Calculated properties

With RPBE//r²SCAN+rVV10, we obtain for an inhibitor layer of (dimethylamino)trimethylsilane (bound by SiMe3(NMe2) → SiC5H14N* + ½ H2) on clean Cu(100) (1.01 nm² of surface per supercell) (remark: r2SCAN+rVV10 missed its lab check on layers' densities and losses; its electronic state is in doubt; the full layer is unfavourable at 200 °C and 100 Pa) a reaction energy per added molecule (from 2 to 3 per nm²) of 3.11 eV.